Simulation summary

[HSE06] regular As-As bond with added H and F near the interface of Al2O3 on As-terminated In0.5Ga0.5As(001), 1.2 Å into the In0.5Ga0.5As from its upper (001) interface with Al2O3, arsenic-terminated (interface 1) (remark: one site in one model; includes a wider rearrangement of the stack; not checked against measurements): E_pass with H2 and F2 molecules, EF at midgap of In0.5Ga0.5As, negative means exothermic = -4.42 eV, passivation reaction energy (negative if exothermic) from HF (Fermi level at mid-gap of In0.5Ga0.5As) = -1.52 eV
[HISS] O vacancy with added H and F near the interface of HfO2/SiO2 on Si(001), 0.1 Å inside the amorphous SiO2 layer from interface 1, the top (001) Si face (remark: one site in one model; not checked against measurements): energy of the passivation reaction with H2 and F2 molecules as atom reservoirs, Fermi level at the mid-gap of Si, exothermic < 0 = -4.36 eV, passivation reaction energy (negative if exothermic) from HF (Fermi level at mid-gap of Si) = -1.32 eV